According to optB86b-vdW on r2SCAN geometries, Mn on the Ti site in Ti₂CN (space group I4₁/amd, No. 141) (ordered alloy) (remark: not checked against measurements) has a defect formation energy of dissolved Mn, chemical potentials fixed by bulk Mn and bulk Ti of 3.28 eV.
According to HSE06, B on Be's site in wurtzite BeO (space group P63mc) (net spin 0 μB at charge -3 and 1 μB at charge -4, in a metastable form at charge -3) (remark: the same atoms are lower as another defect; an unsure charge correction; such energies were too low in their lab check) has a vertical photoionisation energy for electron release from charge state -4 of 2.78 eV and a vertical emission energy for radiative capture of a hole by the defect in charge state -4 of 6.79 eV.
According to DD-PBE0 on HSE06 geometries, Be on the Al site complexed with Li on the Al site in w-aluminium nitride (charge -1, spin 1, about C1 symmetry, nucleus: Al with 4 N at 1.87 to 1.91 Å, 4.64 Å from the atom with the most spin) has a ²⁷Al quadrupolar coupling constant of 5.03 MHz and a site spin magnetisation (Voronoi-cell integration) of -0.003 electrons.
According to HSE06 on r2SCAN geometries, an O atom (bonded to 2 Ga and 1 Zn; 2.74 Å from the defect) at an O vacancy with one H 2.3 Å away (charge -1; as H on metal; the missing O was bonded to 1 In and 2 Ga; the metals nearest to the vacant site are Ga at 1.5 Å, Zn at 1.6 Å, Zn at 2.3 Å, Ga at 2.5 Å and Ga at 3.0 Å) in amorphous form of InGaZnO₄ (remark: such values missed their lab check; a learned potential made the glass; metals trap two of the electrons, and in HSE06 such forms are almost never as stable as charge +1) has a NQCC C_Q for ¹⁷O of 4.27 MHz.